Calculated properties

A Si atom (bonded to 1 N at 1.85 Å and 3 Si at 2.33 to 2.45 Å; bonded to the added N; 2.4 Å into the Si from the interface) at a Si dangling bond (backed by three Si) with N in place of the Si (charge 0; 1.8 Å into the Si from the interface) in a stack of SiO2/Si(001) structure after nitridation was studied in PBEsol ΔSCF on HSE06 geometries (remark: atoms' shifts narrowly missed their lab check; one small model of the interface; the frozen core made Si's shifts 12% too large in test molecules), where its change in the same atom's Si 2p binding energy on introducing the defect equals 0.87 eV, its initial-state component of the Si 2p CLS vs. the same atom in the defect-free cell equals 0.89 eV and its contribution of final-state screening to the silicon 2p XPS shift compared with the same atom without the defect equals -0.02 eV.
Within PBEsol ΔSCF on HSE06 geometries, a Si atom (bonded to 1 H at 1.48 Å, 1 N at 1.77 Å and 2 C at 1.91 to 1.92 Å; 3.4 Å from the defect's centre; 0.7 Å into the 4H-SiC from the interface) at interstitial H (charge +1; at the interface) in a stack of nitrided SiO2/4H-SiC(11-20) (remark: atoms' shifts narrowly missed their lab check; one small model of the interface; the frozen core made Si's shifts 12% too large in test molecules) is found to have a Si 2p core-level shift relative to the mean binding energy inside defect-free 4H-SiC of 0.89 eV, a Si 2p initial-state shift with respect to the average binding energy in the interior of the 4H-SiC without the defect of 0.59 eV and a screening contribution to the Si 2p binding-energy shift, referenced to the average peak position inside the 4H-SiC without the defect of 0.30 eV.
Within PBEsol ΔSCF on HSE06 geometries, a Si atom (bonded to 1 F at 1.60 Å, 1 O at 1.62 Å and 2 Si at 2.33 to 2.34 Å; bonded to the added F; 0.5 Å into the Si from the Si/SiO2 interface at the channel's lower face) at a Si dangling bond (backed by two Si and one O) with added F (charge 0; 0.1 Å into the amorphous SiO2 from the Si/SiO2 interface at the channel's lower face) in a stack of HfO2/SiO2/Si(001) (remark: atoms' shifts narrowly missed their lab check; one small model of the interface; the frozen core made Si's shifts 12% too large in test molecules) is found to have a change in the same atom's Si 2p binding energy on introducing the defect of 0.77 eV, an initial-state component of the Si 2p CLS vs. the same atom in the defect-free cell of 0.63 eV and a contribution of final-state screening to the silicon 2p XPS shift compared with the same atom without the defect of 0.14 eV.